Within r2SCAN+rVV10, Ho₃AsSeS (No. 12) (remark: 4f moments left out) is found to have a net spin moment of 0.00 μB/atom.
Li2MoSiN4 (I-4) was studied in r2SCAN meta-GGA, where its compression modulus equals 95 GPa.
CsGeSe₂ (No. 12) was studied in the Bethe-Salpeter equation (on r2SCAN's bands), where its Bethe-Salpeter binding energy Eb of the first singlet exciton equals 0.653 eV, its energy offset ΔE of the lowest optically bright exciton from the lowest singlet state equals 0.000 meV, its energy difference ΔE between the first non-dark singlet state and the lowest singlet state equals 0.000 meV, its total oscillator strength of the first bright excitonic transition equals 0.44 per nm³, its first bright exciton's oscillator strength in its most strongly absorbed polarisation equals 1.3 per nm³ and its exciton singlet–triplet splitting equals 163.1 meV.
CsBi(CO₃)₂ (No. 2) was studied in HSE06 hybrid DFT, where its theoretical band gap equals 5.20 eV.